Computed values

## the reaction Cu(P(CH3)3)(Cp)* → Cu(Cp)* + P(CH3)3* on Al-terminated θ-CuAl2(001) precovered with 3.3 (Cp) per nm², 1.83 nm² cell
optB88-vdW//rev-vdW-DF2 results
remark: the same calculation in rev-vdW-DF2 missed its lab check on clean surfaces' barriers; the barrier may be far too high, as the path may not begin at the reactant's lowest pose; the layer rearranges into a higher form than its reference, and a lower one may exist; the search may have missed a lower arrangement of the layer
forward activation barrier from the adsorbed reactant: 1.13 eV
Ea,app (from the gas-phase reactant): 0.14 eV

## initially bare hexagonal La2O3(0001) after adsorption of 7.5 HF per nm², reaction HF(g) → HF(surface, split or whole), simulation cell with a 1.20 nm² cross-section parallel to the surface
r2SCAN+rVV10 results
remark: not checked against measurements; a rebuilt layer, which a real surface needn't reach
mean ΔE_rxn from zero up to this coverage: -2.65 eV
interval-averaged reaction energy (coverage from 5.8/nm² to the current coverage): -2.93 eV

## an O vacancy with added 2 Cl near the interface of amorphous SiO2 on amorphous InGaZnO4, 1.3 Å into the amorphous InGaZnO4 from interface 1
HSE06 results
remark: one site in one model; its depth differs with its charge
net spin moment, q = 0: 0.00 Bohr magnetons

## amorphous Ga-Zn oxide (Ga:Zn = 2:1), O atom (bonded to 1 Ga and 2 Zn at 1.82 to 2.10 Å), defect-free, quenched sample 5
LAK on r2SCAN geometries results
remark: such values missed their lab check; a learned potential made the glass; the sign means little, as η is near 1
nuclear quadrupole coupling constant C_Q of ¹⁷O: -4.75 MHz

## the reaction cyclo[C(CH3)(Si)CHCHCHCH]* → (MeCp)* + Si* on Sc/Si-terminated ScSi(010) (axes c < a < b)
r2SCAN+rVV10//rev-vdW-DF2 results
remark: not checked against measurements
reaction energy relative to isolated adsorbed species, without coadsorbate interactions: -1.82 eV

## transition state of the gas-phase oxygen transfer IrCp + N2O → IrOCp + N2, triplet PES
ωB97X-D3(BJ) results
breaking N–O bond length: 1.52 angstrom
Mayer bond order for the N-O bond being cleaved: 0.80
r_Ir–O (forming bond): 1.98 angstrom
MBO of the forming Ir–O bond: 0.75

## amorphous In-Zn-O with In:Zn = 5:1, O atom (bonded to 2 In and 2 Zn; 3.42 Å from the defect) at an O vacancy holding two H (charge 0; as two H on metals; the missing O was bonded to 2 In and 1 Zn; nearest metals Zn at 1.9 Å, In at 2.2 Å, In at 2.4 Å, Zn at 3.2 Å and In at 3.4 Å)
r2SCAN results
remark: not checked against measurements; a learned potential made the glass; the structure isn't a minimum in HSE06; with the core hole its sign may differ
initial-state O 1s binding energy relative to the average for oxygen in the defect-free film: 0.18 eV
O 1s binding energy shift without final-state effects, relative to the same atom in the absence of the defect: 0.07 eV

## NO adsorbed on amorphous HfO2 with 6.7 F per nm², coverage 0.84 per nm², intact
r2SCAN+rVV10 results
remark: one small patch, and a learned potential made the glass; the surface is metastable, as it has a lower form
shortest bond from adsorbate N to surface Hf: 2.52 angstrom
largest change in N-O bond length on adsorption: -0.010 angstrom

## AlN:C (P63mc, [C] = 1.3×10²¹ cm⁻³, 2.78% of Al sites), neutral-dopant supercell, cell held at the pristine r2SCAN lattice, mirror-only site symmetry, spin-orbit coupling omitted
TASK on r2SCAN geometries results
remark: not checked against measurements
change in VBM energy due to doping, with the host atom cores as reference: 0.058 eV
valence-band-edge spectral weight after doping: 79 %
C character at the top of the valence band: 0.1 %
difference in valence band edge energy between spin channels (minority minus majority): 0.004 eV
ΔE_CBM (doped minus undoped, host cores aligned): -0.255 eV
spectral weight retained by the conduction band edge: 62 %

## HF-induced Si–Si bond scission in the silicon model cluster SiH(SiH3)2–SiH3 in the aqueous phase, without additional explicit water molecules, etchant 1 mol L⁻¹, direct path (no adduct)
PBE0-D3(BJ)/SMD//B3LYP-D4 results
remark: this method missed its lab check
G_rel of the reactant complex (RC) at 25 °C, with the infinitely separated reactants set to zero: 16.5 kJ/mol
ΔGTS (relative to separated reactants, Si-F formation, Si-Si cleavage, H transfer, T = 25 °C): 190.3 kJ/mol
ΔG of the product complex vs. separated reactants (25 °C): -44.3 kJ/mol

## β-Ga2O3 (C2/m), C–Cl complex (C_{O}–Cl_{O}), q = 0, S = 1/2, at the O site with 3 Ga neighbors (avg. 1.91 Å) and the O site with 4 Ga neighbors (avg. 2.01 Å), approximately Cs symmetry
PBEsol on HSE06 geometries results
remark: this charge is never the stable one
integrated spin density summed over all C sites: 0.60 electrons
integrated spin density summed over all Cl sites: 0.01 electrons
integrated spin density summed over all Ga sites: 0.11 electrons
integrated spin density summed over all O sites: 0.27 electrons

## baddeleyite (ZrO2), N–N complex (N_{O}–N_{O}), charge -1, spin 1/2, on the O site with 4 Zr at a mean 2.21 Å and the O site with 4 Zr at a mean 2.21 Å, about Ci symmetry, nucleus: O with 3 Zr at 2.05 to 2.17 Å, 3.01 Å from the atom with the most spin, mean of 2 alike
HSE06 results
remark: this charge is never the stable one
isotropic part of the ¹⁷O hyperfine tensor: -1.83 MHz
anisotropic ¹⁷O hyperfine coupling constant b (A∥ = a + 2b): -1.85 MHz
oxygen-17 quadrupole coupling constant (QCC): -0.65 MHz
asymmetry parameter of the electric-field-gradient (EFG) tensor: 0.27
Voronoi atomic spin population ρ: 0.011 electrons
spin-up minus spin-down p occupation in the atom's PAW sphere: 0.009 electrons

## HfZrO4 (Pc), W–O complex (W_{Hf}–O_{i}), polar orthorhombic phase, Hf and Zr in alternate (001) planes, charge +1, spin 1/2, about C1 symmetry, nucleus: O with 1 W at 1.95 Å, 1 O at 1.97 Å and 2 Zr at 2.31 to 2.53 Å, part of the defect and with the most spin
PBEsol on HSE06 geometries results
remark: this charge is never the stable one
isotropic part of the ¹⁷O hyperfine tensor: -29.4 MHz
anisotropic ¹⁷O hyperfine coupling constant b (A∥ = a + 2b): -81.6 MHz
oxygen-17 quadrupole coupling constant (QCC): -5.16 MHz
Voronoi atomic spin population ρ: 0.511 electrons

## gaseous Ti(OMe)4(OMe2), name: (dimethyl ether)tetramethoxotitanium
ωB97M-V without VV10//ωB97X-D3(BJ) results
remark: not checked against measurements
mean static electronic polarizability ⟨α⟩: 20.9 Å^3

## otherwise H-passivated Ge(110) surface, reaction GeH3SiH3(g) → GeH3* + SiH3* (dissociative adsorption) at two bonded surface atoms (bare Ge and bare Ge), cell cross-section 1.36 nm² parallel to the surface
r2SCAN+rVV10 results
remark: this method missed its lab check on barriers; a lower path may exist
activation barrier from the adsorbed state: 0.58 eV
ETS relative to separated reactants: 0.14 eV
overall reaction barrier, maximum energy rise from any state to a subsequent state: 0.58 eV

## non-crystalline In–Ga–Zn oxide with [In]:[Ga]:[Zn] = 2:3:1, Ga atom (bonded to 4 O; 2.06 Å from the defect) at an O vacancy (charge 0; the missing O was bonded to 1 In and 2 Ga; nearest metals In at 1.6 Å, Ga at 1.8 Å, Ga at 2.1 Å, In at 2.9 Å and In at 3.6 Å)
r2SCAN results
remark: not checked against measurements; a learned potential made the glass; with the core hole its sign may differ
initial-state Ga 1s binding energy relative to the average for gallium in the defect-free film: 0.08 eV
Ga 1s binding energy shift without final-state effects, relative to the same atom in the absence of the defect: 0.22 eV

## monoclinic ScAl7N8 (Cm), substitutional Pd on the Sc site, alloy with an ordered atomic arrangement
HSE06 results
FWHM at 300 K of the luminescence from hole capture by a centre of charge -1: 0.52 eV

## beta-Si3N4 (P63/m), C on Si's site next to Hf on Si's site, charge +1, spin 1/2, about C1 symmetry, nucleus: Si with 4 N at 1.73 Å, 1.73 Å from the atom with the most spin
HSE06 results
Voronoi atomic spin population ρ: 0.008 electrons
l = 0 projected spin population in the atom's PAW sphere: -0.003 electrons
spin-up minus spin-down p occupation in the atom's PAW sphere: -0.006 electrons
atomic d spin population ρd (PAW sphere): 0.009 electrons

## initially bare 4H-SiC(11-20), after adsorbing 7.5 HCl per nm², 1.07 nm² cell
rev-vdW-DF2//r2SCAN+rVV10 results
remark: r2SCAN+rVV10 missed its lab check on level shifts
ΔV_vac relative to the unmodified surface, referenced to the bulk-like potential in the slab interior: 0.36 eV

## tetragonal Ti2N (P4_2/mnm), Cd interstitial migration
r2SCAN results
m_Cd, lowest-energy state: 0 Bohr magnetons
relaxation volume in the lowest-energy state: 16.9 Å^3
shortest Cd-Ti distance in the lowest-energy state: 2.40 angstrom
shortest Cd-N distance in the lowest-energy state: 2.66 angstrom

## amorphous In-Ga-Zn oxide (In:Ga:Zn = 5:1:6), O atom (bonded to 1 In and 3 Zn; 3.30 Å from the defect) at an O vacancy with one H 2.4 Å away (charge -1; as H on metal; the missing O was bonded to 1 In and 2 Zn; the metals nearest to the vacant site are Zn at 1.5 Å, Zn at 1.6 Å, In at 2.4 Å, Zn at 2.8 Å and Zn at 2.9 Å)
r2SCAN results
remark: such values missed their lab check; a learned potential made the glass; it may ionize in a larger cell; metals trap two of the electrons, and in HSE06 such forms are almost never as stable as charge +1
nuclear quadrupole coupling constant C_Q of ¹⁷O: 1.72 MHz
EFG tensor asymmetry: 0.56

## CH3CH(CH3)OH* dissociation to CH3CH(CH2)OH* + H* on Br/Mo(110) with 5.3 Br atoms/nm², 1.12 nm² of surface per periodic cell
RPBE//rev-vdW-DF2 results
remark: any barrier to entering the layer is left out
Ea,app (from the gas-phase reactant): 1.47 eV

## reaction Ir(CH2CHCHCH2)(Cp)* → Ir(Cp)* + CH2CHCHCH2* on Ir(211) precovered with 1.6 (Cp) per nm², 1.82 nm² of surface per periodic cell
rev-vdW-DF2 results
remark: this method missed its lab check on clean surfaces' barriers; the barrier may be too high, as the path starts above the reactants' lowest state
forward activation barrier from the adsorbed reactant: 0.76 eV
Ea,app (from the gas-phase reactant): -3.05 eV
transition-state destabilisation relative to the clean surface, both energies referenced to the gas (positive = less stable): 1.25 eV

## amorphous Ga-Zn-O with Ga:Zn = 5:1, Ga atom (bonded to 4 O at 1.82 to 1.88 Å) (the lower in coupling of 2 such), melt-quench model no. 5, without defects
LAK on r2SCAN geometries results
remark: such values missed their lab check; a learned potential made the glass
⁷¹Ga QCC (C_Q): -8.8 MHz

## bare TiSi2 (001) substrate (C54 phase), F atom (bonded to C; one of 7 alike) of intact adsorbed octafluorocyclobutane, adsorbed at an areal density of 0.64/nm²
r2SCAN+rVV10 results
remark: the thin slab distorts; the surface is metastable, as it has a lower form; at best metastable, as a reacted form is lower
bonded F–C distance: 1.33 angstrom
height along the surface normal, measured from the adsorbate-free slab's topmost heavy atom: 6.0 angstrom

## gaseous AlH2(OiPr), name: dihydrido(isopropoxo)aluminium
G0W0@ωB97X-D3(BJ)//ωB97X-D3(BJ) results
remark: not checked against measurements
ionization energy of occupied level 14, counted from the highest, degenerate levels grouped: 24.6 eV
ionization energy of occupied level 15, counted from the highest, degenerate levels grouped: 30.4 eV

## orthorhombic MgZnO2 (Pmc2_1), substitutional Au on the Mg site, alloy with an ordered atomic arrangement
HSE06 results
r_min(Au–O), charge state q = -1: 2.04 angstrom
gold displacement from the lattice site in the -1 charge state: 0.75 angstrom

## GeO2 film on the Ge(001) substrate in model 2, O atom (bonded to 2 Ge at 1.73 to 1.78 Å with an angle of 125°; 3.7 Å from the defect's centre; 1.7 Å into the amorphous GeO2 from the interface) at a Ge dangling bond (backed by three Ge) (charge -1; 0.3 Å into the amorphous GeO2 from the interface) in a stack
HSE06 ΔSCF results
remark: atoms' shifts narrowly missed their lab check; one small model of the interface
XPS binding-energy shift of O 1s from the same atom's defect-free value: -0.61 eV

## clean (110) surface of InP, neutral Cd atom on In's site, cell cross-section 1.47 nm² parallel to the surface
r2SCAN+rVV10 results
average Cd-host bond distance d_avg (surface atomic layer): 2.52 angstrom
average bond length between Cd in the second atomic layer and its host neighbors: 2.58 angstrom
average Cd–host bond length for Cd in the third atomic layer: 2.56 angstrom
d̄_Cd-host, fourth atomic layer: 2.55 angstrom
mean distance from cadmium in the sixth atomic layer to its bonded host neighbours: 2.55 angstrom

## gas-phase ligand exchange Ti(CH3)2Cp2 + BH3 → TiH(CH3)Cp2 + BH2CH3
ωB97X-D3(BJ) results
entropy of activation at 298 K and 1 bar (singlet pathway, from separated reactants): -155.4 J/(mol K)
ZPE correction to the singlet barrier height measured from the isolated reactants: 13.3 kJ/mol

## bixbyite In2O3 (Ia-3), C on O's site next to interstitial H, net spin 0 μB at charge +3 and 1 μB at charge +2, in a metastable form at charge +3
DD-r2SCAN results
remark: it has rearranged away from the named sites; one charge is never the lowest (negative U)
ΔQ (+3/+2): 3.95 amu^½ Å
maximum atomic displacement between charge states +3 and +2: 0.37 angstrom

## Si cluster model Si(SiH3)3-H undergoing Si-H oxidation by peroxyacetic acid in water, single-step oxidation in 1 M etchant, 3 extra water molecules treated explicitly
LC-ωPBE-D3(BJ)/SMD//B3LYP-D4 results
remark: this method missed its lab check
lg(k/s⁻¹) per bond from Eyring theory at 25 °C and c(etchant) = 1 mol/L: -15.8